r2SCAN+rVV10 gives C8H4KNO2 (space group P21/c) a bulk modulus of 15 GPa.
DFT-r2SCAN gives EuPd3 (space group No. 221) an electrons per atom (filled shells, Eu 5d) of 1.9, a band centre from the Fermi level (filled shells, Eu 5d) of -2.67 eV, an electrons per atom (filled shells, Eu 4f) of 6.6, a band centre from the Fermi level (filled shells, Eu 4f) of -0.60 eV, an electrons per atom (filled shells, Pd 4d) of 9.4 and a band centre from the Fermi level (filled shells, Pd 4d) of -2.28 eV.